Calculated properties

With CCSD(T)//ωB97X-D3(BJ), we obtain for the gas-phase dissociative ionization e⁻ + SiEt4 → SiEt3 + C2H5⁺ + 2 e⁻ (remark: not checked against measurements) a reaction threshold energy from thermochemistry at 0 K of 11.87 eV. Calculations on the gas-phase dissociative electron attachment e⁻ + TeMe(NHtBu) → TeMe + NHtBu⁻ with ωB97M-V//ωB97X-D3(BJ) (remark: not checked against measurements) yield a reaction threshold energy from thermochemistry at 0 K of 1.26 eV. With CCSD(T)//ωB97X-D3(BJ), we obtain for the gas-phase dissociative ionization e⁻ + SnMe3(OSiH3) → SnMe3 + SiH3O⁺ (rearranged) + 2 e⁻ (remark: not checked against measurements) a reaction threshold energy from thermochemistry at 0 K of 10.67 eV. Calculations on the gas-phase dissociative ionization e⁻ + Ta(NtBu)Cl → Ta(NtBu) + Cl⁺ + 2 e⁻ with CCSD(T)//ωB97X-D3(BJ) (remark: not checked against measurements) yield a reaction threshold energy from thermochemistry at 0 K of 17.32 eV. With PBE0-D3(BJ)//ωB97X-D3(BJ), we obtain for the gas-phase dissociative electron attachment e⁻ + GeCl3(hfac) → GeCl2(hfac) + Cl⁻ (hfac: hexafluoroacetylacetonato) (remark: not checked against measurements) a reaction threshold energy from thermochemistry at 0 K of -0.72 eV. With CCSD(T)//ωB97X-D3(BJ), we obtain for the gas-phase dissociative electron attachment e⁻ + ReI5 → ReI4 + I⁻ (remark: not checked against measurements) a reaction threshold energy from thermochemistry at 0 K of -1.60 eV. Calculations on the gas-phase dissociative ionization e⁻ + NbO(OH)(OiPr)2 → NbO(OH)(OiPr)⁺ + OiPr + 2 e⁻ with ωB97M-V//ωB97X-D3(BJ) (remark: not checked against measurements) yield a reaction threshold energy from thermochemistry at 0 K of 11.93 eV. With ωB97M-V//ωB97X-D3(BJ), we obtain for the gas-phase dissociative ionization e⁻ + Hf(GeH3)(NMe2)3 → Hf(GeH3)(NMe2)2 + NMe2⁺ (rearranged) + 2 e⁻ (remark: not checked against measurements) a reaction threshold energy from thermochemistry at 0 K of 10.18 eV. With CCSD(T)//ωB97X-D3(BJ), we obtain for the gas-phase dissociative ionization e⁻ + Si(OMe)2(OiPr) → Si(OMe)(OiPr) + OCH3⁺ (rearranged) + 2 e⁻ (remark: not checked against measurements) a reaction threshold energy from thermochemistry at 0 K of 9.99 eV. With CCSD(T)//ωB97X-D3(BJ), we obtain for the gas-phase dissociative ionization e⁻ + CuH(vtms) → CuH⁺ + SiMe3(vinyl) + 2 e⁻ (vtms: vinyltrimethylsilane) (remark: not checked against measurements) a reaction threshold energy from thermochemistry at 0 K of 10.89 eV. Calculations on the gas-phase dissociative ionization e⁻ + SbCl2(NEtMe) → SbCl2⁺ + NEtMe + 2 e⁻ with ωB97M-V//ωB97X-D3(BJ) (remark: not checked against measurements) yield a reaction threshold energy from thermochemistry at 0 K of 10.68 eV. With CCSD(T)//ωB97X-D3(BJ), we obtain for the gas-phase DI process e⁻ + CF₃CHFCF₃ → 2e⁻ + CF₃CHF⁺ + CF₃ (parent molecule: 1,1,1,2,3,3,3-heptafluoropropane) a reaction threshold energy from thermochemistry at 0 K of 13.64 eV. Calculations on the gas-phase ion-pair formation e⁻ + SbMe2(OiPr) → SbMe(OiPr)⁺ + CH3⁻ + e⁻ with r2SCAN-D4//ωB97X-D3(BJ) (remark: not checked against measurements) yield a reaction threshold energy from thermochemistry at 0 K of 9.45 eV. Calculations on the gas-phase dissociative ionization e⁻ + BMe2(tBu) → BMe2⁺ + tBu + 2 e⁻ with PBE0-D3(BJ)//ωB97X-D3(BJ) (remark: not checked against measurements) yield a reaction threshold energy from thermochemistry at 0 K of 9.81 eV. With B2GP-PLYP-D3(BJ)//ωB97X-D3(BJ), we obtain for the gas-phase dissociative electron attachment e⁻ + Sn(MeCp)2 → Sn(MeCp)⁻ (rearranged) + MeCp (remark: not checked against measurements) a reaction threshold energy from thermochemistry at 0 K of 2.12 eV. With PBE0-D3(BJ)//ωB97X-D3(BJ), we obtain for the gas-phase ion-pair formation e⁻ + MgCp(vinyl) → MgCp⁺ + C2H3⁻ + e⁻ (remark: not checked against measurements) a reaction threshold energy from thermochemistry at 0 K of 9.02 eV.